First-principles data

When a free-standing HfO2 slab (parent phase: tetragonal P42/nmc, orientation: (101), cation layers: 5) (indices for (a, b, c) = (3.6, 3.6, 5.2) Å, 3 HCl(ads) per 45 Å² on each side) is calculated with r2SCAN+rVV10 (remark: not checked against measurements; it may have no barrier to the lower form; only metastable), the surface energy (mean of both faces, relative to the crystal and free HCl at 0 K) is 0.0 J/m², the energy relative to the bulk monoclinic (P21/c) phase and free HCl at 0 K is 141.1 meV per cation, the energy change from the bare film (per HCl taken up, negative if favorable) is -1.403 eV and the energy above the lowest structure found for this film is 64 meV per cation.
We ran PBEsol on r2SCAN+rVV10 geometries on a free-standing Hf0.5Zr0.5O2 slab (parent phase: tetragonal P42/nmc, orientation: (101), cation layers: 5) (indices based on a 3.6 × 3.6 × 5.2 Å unit cell, alternating Hf/Zr layers, 2 NH substituted for O per 45 Å² on each side) (remark: not checked against measurements) and found that its surface energy (mean of both faces, relative to the crystal and free NH3 and H2O at 0 K) is 1.9 J/m², its energy relative to the bulk monoclinic (P21/c) phase and free NH3 and H2O at 0 K is 635.2 meV per cation, its energy of the crystal that it was cut from relative to the bulk monoclinic (P21/c) phase is 106.6 meV per cation and its energy change from the bare film (per O replaced by NH, taking up NH3 and giving off H2O, negative if favorable) is 0.931 eV.
When a free-standing (100) film of 10 cation layers cut from tetragonal (P42/nmc) ZrO2 (indexed on a 3.6 × 3.6 × 5.2 Å cell, bare) is calculated with r2SCAN on r2SCAN+rVV10 geometries (remark: not checked against measurements; it may have no barrier to the lower form; only metastable), the surface energy (mean of both faces) is 1.6 J/m², the energy relative to the bulk monoclinic (P21/c) phase is 456.3 meV per cation and the magnitude of the difference between its faces' vacuum levels is 0.00 eV.